r2SCAN predicts that Sc$_{3}$AlO (No. 194) has a lightness (L*) of 75, a CIELAB a* of -3, a b* value of 6 and a C* of 7. r²SCAN+rVV10 predicts that BaBi$_{2}$ (No. 12) has a lightness (L*) of 74, a CIELAB a* of -1, a b* value of 2 and a C* of 2. r2SCAN predicts that Sc2Pd3Ge2 (C2/m) has a lightness (L*) of 76, a CIELAB a* of 1, a b* value of -1 and a C* of 2. r2SCAN predicts that Ag$_{4}$ZnIn (No. 123) has a lightness (L*) of 86, a CIELAB a* of 4, a b* value of 3 and a C* of 5. r2SCAN predicts that LaPtIn$_{3}$ (No. 107) has a lightness (L*) of 78, a CIELAB a* of 0.00, a b* value of 1 and a C* of 1. r2SCAN predicts that AgGa4 (Cmcm) has a lightness (L*) of 89, a CIELAB a* of -1, a b* value of -3 and a C* of 3. r2SCAN gives LaCuAsP (No. 44) a lightness (L*) of 72, a CIELAB a* of 0.00, a b* value of -2 and a C* of 2. r2SCAN predicts that CaCuGe (No. 194) has a lightness (L*) of 81, a CIELAB a* of -9, a b* value of 2 and a C* of 10.